First-principles data

HSE gives LaMnSbO in P4/nmm a calculated energy gap of 1.22 eV. HSE gives Sr5Sn2P6 in Pbam a calculated energy gap of 1.02 eV. HSE predicts that Cs₂AgSbCl₆ double perovskite in Fm-3m, #225 has a calculated energy gap of 2.17 eV. r²SCAN predicts that B2 YAg has a calculated energy gap of 0.00 eV. In the lab, it shows a band gap of 0 eV (B2 (CsCl type), a metal, no gap). r²SCAN+U+rVV10 gives rock-salt CaO in Fm-3m a calculated energy gap of 4.16 eV. When CaO (Fm-3m) is measured, the band gap is 6.9 eV (direct, from optical data). HSE gives Aurivillius-phase SrBi₂Ta₂O₉ in Cmc2₁, #36 a calculated energy gap of 3.79 eV. In the lab, it shows a band gap of 3.94 eV (photoconductivity). HSE predicts that Fe2TiO5 in Cmcm has a calculated energy gap of 3.54 eV. In the lab, it shows a band gap of 2.2 eV (n-type). HSE predicts that Ag2CdSnSe2S2 in C2 has a calculated energy gap of 1.19 eV.